Zn adatom on Ru(0001) already carrying 11.8 O atoms/nm², 1.02 nm² cell / rev-vdW-DF2 / net Bader charge on the adsorbate 0.55 e / work function change on adsorption -0.80 eV / highest harmonic wavenumber of the adsorbate 123 cm-1
amorphous InGaZnO4 of low density (4.75 g/cm³), O atom (bonded to 2 In and 1 Zn; 3.27 Å from the defect) at interstitial H (charge +1; as a hydroxyl; nearest metals Ga at 2.4 Å, In at 2.7 Å, Zn at 2.9 Å, In at 2.9 Å and Zn at 3.2 Å) / r2SCAN meta-GGA (remark: such values missed their lab check; a learned potential made the glass; the sign means little, as η is near 1) / quadrupole coupling C_Q of ¹⁷O -5.06 MHz / field-gradient asymmetry η 0.95
reaction Ir(acac)2* → Ir(acac)* + acac* on Al/Ir-terminated IrAl(110), acac: acetylacetonate / rev-vdW-DF2 (remark: this method puts whole depositions too far uphill) / reaction energy (each species adsorbed separately) -0.31 eV
Σ89 (850)[001] symmetric tilt grain boundary in fcc Cu / LAK + Landauer transport (remark: the same calculation in r2SCAN missed its lab check) / specific resistance 0.132 fΩ m² / mean electron reflection probability 13.3 % / Landauer conductance per area 1.009 ×10¹⁵ S/m²
the gas-phase dissociation SnMeI2⁺ → SnI2⁺ (rearranged) + CH3 / ωB97M-V//ωB97X-D3(BJ) (remark: not checked against measurements) / dissociation energy at 0 K 2.59 eV
dissociative ionization of gas-phase Co(O)H by electron impact to give CoH⁺ + O + 2e⁻ / CCSD(T)//ωB97X-D3(BJ) (remark: not checked against measurements; a large triples correction) / thermochemical threshold energy at 0 K 12.19 eV
amorphous SiCN:H dielectric whose H atomic fraction is 39% (represented by Si36N22C28H54), reaction Si-C + HBr → Si-Br + H-C of one molecule with one Si-C bond, at one 1.87 Å bond picked for a low product, with the attacked Si bonded to 1 H, 1 N and 2 C, and the leaving C to 4 Si at angles of 104°, 108° and 129° to the bond / r2SCAN+rVV10 (remark: the glass is a bond-switching model; the highest of 2 saddles) / zero-point correction to the transition-state energy (relative to the free gas and the empty glass) -0.04 eV
the reaction CH3NH* → CH3* + NH* on Si-terminated C49-TiSi2(021) (axes a < c < b) / optB88-vdW//rev-vdW-DF2 (remark: not checked against measurements) / reaction energy (each species adsorbed separately) -0.65 eV
gaseous Hf(NMe2)3(NC4H8), NC4H8: pyrrolidino / PBE0-D3(BJ) / dipole moment 0.33 D / HOMO energy -5.72 eV / theoretical HOMO-LUMO gap 5.41 eV / zero-point energy 950.1 kJ/mol / standard entropy at 298 K 657 J/(mol K) / harmonic wavenumber of the strongest infrared band 2964 cm-1
Ta(CO)3 adsorbed on Al-terminated Al3Ta(110) / r2SCAN+rVV10//rev-vdW-DF2 (remark: the same calculation in rev-vdW-DF2 missed its lab check) / formation energy (against Ta(s), CH4(g), H2O(g) and H2(g)) 5.30 eV
diamond cubic Si (Fd-3m), palladium diffusing interstitially, path: the lowest for long-range travel, charge 0 / r2SCAN meta-GGA / migration barrier 0.14 eV
monoclinic ZrO2 (P21/c), interstitial C, charge +2, C1 symmetry, atom: the defect's C, with 2 O and 2 Zr as neighbours / r2SCAN meta-GGA / on-site force constant (stiffest axis, with all other atoms held) 50.7 eV/Å² / on-site force constant (middle axis, with all other atoms held) 42.6 eV/Å² / on-site force constant (softest axis, with all other atoms held) 13.5 eV/Å²
gaseous Ti(nPr)(OMe)3 / PBE0-D3(BJ) / Ti-C distance (centre to ligand) 2.081 Å / Ti-O distance (centre to ligand) 1.782 Å / intrinsic atomic orbital charge on the central Ti 1.44 e / Bader charge on the central Ti 2.19 e
Sc,Ta co-doped antipolar orthorhombic Pbca Hf0.5Zr0.5O2 with 12.5% Sc and 12.5% Ta on the cation sites, stress-free, one quasi-random Hf12Zr12Sc4Ta4O64 cell / r2SCAN+rVV10 / mean Bader charge of Sc 2.13 e / mean Bader charge of Hf 2.73 e / mean Bader charge of Zr 2.69 e / mean Bader charge of Ta 3.04 e / mean Bader charge of O -1.34 e
dissociative attachment of a free electron to PtF5 (gas phase, products PtF4⁻ and F) / r2SCAN-D4//ωB97X-D3(BJ) (remark: not checked against measurements) / thermochemical threshold energy at 0 K -3.16 eV
single gas-phase pair of neutral Cl and Ca atoms, lowest electronic state found, classical scattering by the repulsive part of the potential, by centre-of-mass energy / scalar-relativistic Hartree-Fock (remark: not checked against measurements) / momentum-transfer cross section (at 100 eV) 3.65 Å² / momentum-transfer cross section (at 300 eV) 2.04 Å² / momentum-transfer cross section (at 1000 eV) 0.907 Å² / momentum-transfer cross section (at 3000 eV) 0.392 Å²
ZB GaAs, arsenic self-interstitial, in its lowest form at each charge / HSE06 hybrid DFT / transition level above valence band (0/-1) 0.91 eV / pressure coefficient of the transition level's height above the valence band (0/-1) 8 meV/GPa / pressure coefficient of the transition level's depth below the conduction band (0/-1) 109 meV/GPa
clean Ir(111), etch step CF4(g) → CF3 (on 1 Ir) + F (on 1 Ir) (CF4 breaking its C-F bond), 1.02 nm² cell / r2SCAN+rVV10 / F-C distance at the transition state (a bond that the reaction breaks) 2.27 Å / lower bound on the transition state's imaginary frequency 108 cm-1
Ga-Zn-O in the amorphous phase (Ga:Zn at. ratio 1:1), O atom (bonded to 2 Ga and 1 Zn; 2.72 Å from the defect) at an O vacancy holding two H (charge +2; as one H on metal and a hydroxyl; the missing O was bonded to 2 Ga and 1 Zn; nearest metals Ga at 1.7 Å, Ga at 2.1 Å, Zn at 2.2 Å, Zn at 3.3 Å and Zn at 3.5 Å) / r2SCAN meta-GGA (remark: not checked against measurements; a learned potential made the glass; without the cell's charged background, about 0.2 eV higher per unit of positive charge; with the core hole its sign may differ) / initial-state O 1s binding-energy shift (relative to its element's mean in the defect-free film) 0.52 eV / initial-state O 1s binding-energy shift (relative to the same atom without the defect) -0.03 eV
the aqueous cleavage of the Ge-H bond of Ge(SiH3)(OH)2-H (a cluster model of SiGe) by F⁻, 3 further explicit waters, etchant at 1 mol/L, associative path / ωB97M-V/SMD//B3LYP-D4 (remark: this method missed its lab check; ωB97M-V's barriers for Ge and SiGe are far above those from measured etch rates) / Gibbs energy barrier at 25 °C (largest rise from the reactants or any minimum reached first) 132.9 kJ/mol / log10 of the Eyring rate per bond in s⁻¹ (25 °C, 1 mol/L of etchant) -10.5 / log10 of the second-order Eyring rate constant per bond in L mol⁻¹ s⁻¹ (25 °C, dilute limit) -10.5
Si2N2O glass, reaction Si-O + H2 → Si-H + H-O of one molecule with one Si-O bond, at one 1.65 Å bond picked as typical, with the attacked Si bonded to 1 O and 3 N, and the leaving O to 2 Si at an angle of 115° to the bond / PBE0-D3(BJ) on r2SCAN+rVV10 geometries (remark: a learned potential made the glass) / theoretical gap of the cell at Γ (before the molecule comes) 5.38 eV / theoretical gap of the cell at Γ (with the molecule beside it, before it reacts) 5.37 eV / theoretical gap of the cell at Γ (at the transition state) 5.08 eV / theoretical gap of the cell at Γ (in the product) 5.41 eV
a-Si3N4 with an areal density of 4.3 per nm² for NH2 and 4.3 per nm² for NH, reaction PH2(tBu) → C4H10P* + H* (by P-H scission, with the H going to the surface's N, opening one of the surface's Si-N bonds; PH2(tBu) = (tert-butyl)phosphine), 1.16 nm² cell, gas at 10 Pa / transition-state theory on r2SCAN+rVV10 (remark: this method missed its lab check on sticking probabilities; its edge-sharing tetrahedra may be unusually reactive; one patch of a glass that a learned potential made; the slab has a lower form) / Arrhenius activation energy of the reaction from the adsorbed state (250 °C) 1.81 eV / log10 of the prefactor of the reaction from the adsorbed state in s⁻¹ (250 °C) 11.4 / log10 of the rate constant of the reaction from the adsorbed state in s⁻¹ (250 °C) -6.1 / log10 of the reverse rate constant in s⁻¹ (250 °C) 4.0 / log10 of the forward rate per site in s⁻¹, ignoring the reverse reaction (250 °C) -13.8
2H-MoS2 (P63/mmc), Ni on Mo's site, in the growth that favours it most, with chemical potentials relative to the elements of -0.71 eV for Ni and -2.27 eV for Mo / r2SCAN+rVV10 with HSE06 band edges (remark: the defect may not keep this charge in a larger cell; not checked against measurements) / formation energy with Fermi level at valence band top (charge +2) 3.74 eV / formation energy with Fermi level at valence band top (charge -3) 6.90 eV
a-In–Ga–Zn–O with cation ratio In:Ga:Zn = 5:1:3, H atom (of a hydroxyl; nearest O at 0.973 and 2.54 Å; its O has In at 2.17 Å (which has 6 O), In at 2.24 Å (6 O), In at 2.34 Å (6 O); H at 1.79 Å) at an O vacancy holding two H (charge +2; as one H on metal and a hydroxyl; the missing O was bonded to 3 In and 1 Zn; nearest metals In at 2.0 Å, In at 2.5 Å, In at 2.6 Å, Zn at 2.6 Å and In at 3.6 Å) / r2SCAN meta-GGA (remark: such values missed their lab check, which had only other elements; a learned potential made the glass) / quadrupole coupling C_Q of ²H 0.276 MHz / field-gradient asymmetry η 0.04
gas-phase dissociative ionization e⁻ + Te(iPr)Cl → TeCl⁺ + iPr + 2 e⁻ / CCSD(T)//ωB97X-D3(BJ) (remark: not checked against measurements) / thermochemical threshold energy at 0 K 10.98 eV
single gas-phase pair of neutral Be and I atoms, lowest electronic state found / scalar-relativistic r2SCAN / energy of the next electron configuration found above the lowest (0.15 Å apart) 0.95 eV / energy of the next electron configuration found above the lowest (0.2 Å apart) 0.02 eV / energy of the next electron configuration found above the lowest (0.25 Å apart) 0.61 eV / energy of the next electron configuration found above the lowest (0.35 Å apart) 0.51 eV / energy of the next electron configuration found above the lowest (0.6 Å apart) 0.89 eV / energy of the next electron configuration found above the lowest (0.7 Å apart) 0.64 eV
the gas-phase dissociative electron attachment e⁻ + CpH → Cp⁻ + H, parent molecule: cyclopentadiene / ωB97M-V//ωB97X-D3(BJ) (remark: not checked against measurements) / thermochemical threshold energy at 0 K 1.65 eV
the reaction 5/2 [AlCl3]2(g) + TiF4(g) + 13/2 H2(g) → Al3Ti(s) + 2 AlClF2(g) + 13 HCl(g) / ωB97M(2) with measured sublimation enthalpies and rev-vdW-DF2's formation energy of the solid (remark: the same calculation in ωB97M-V missed its lab check) / reaction enthalpy at 298 K 15.19 eV
formation of [Ga(C2O4)(H2O)4]⁺ from [Ga(H2O)6]³⁺ and C2O4²⁻ in aqueous solution with release of 2 H2O, ligand, in any protonation state: oxalate / ωB97M-V/SMD//B3LYP-D4 with no outer waters (remark: this method missed its lab check; the method's mean absolute error on like measurements is 8.1 log units) / log10 of the binding constant at 25 °C 24.5 / standard Gibbs energy of reaction at 25 °C -139.9 kJ/mol
aqueous [Au(C2H3N3)(OH)], linear, singlet, ligand bound by 1 ring N, protonated at ring N; ligand, in any protonation state: 1,2,4-triazole / B3LYP-D4/C-PCM with no outer waters / bond length from Au to the ligand's ring N 2.027 Å / bond length from Au to hydroxide 2.008 Å
hexagonal BN, interstitial arsenic atom, with the pure elements as reservoirs / rev-vdW-DF2 with HSE06 band edges (remark: a lower state may be missing; not checked against measurements) / formation energy with Fermi level in mid gap 5.47 eV / most stable charge with Fermi level in mid gap 0.00 e
Y4Rh9Si5 (R-3m), r2SCAN structure / PBEsol + Boltzmann transport with a constant mean free path (remark: the same calculation in r2SCAN missed its lab check; so anisotropic that a polycrystal's value can lie far from the mean) / apparent carrier density from the size of the mean Hall coefficient at 295 K 1.16 ×10²² cm⁻³ / Hall mobility at 295 K per nm of mean free path 2.76 cm²/(V s)